compound & system & theory & remark & elastic strain energy relative to the stress-free state [meV per formula unit] & ⟨σ$_{∥}$⟩ (tension positive) [GPa] \\
\hline
anatase-phase TiO$_{2}$ & (100) film at 0% biaxial strain, space group I41/amd & LDA & not checked against measurements & 0.0 & 0.0 \\